Compound  Method  Remark  ΔE for moving the solute from its most stable bulk Ir site to the segregation site (negative = downhill) [eV]
P diffusion along the Σ5 (310)[001] symmetric tilt grain boundary in fcc Ir  RPBE  the same calculation in r2SCAN missed its lab check  -2.15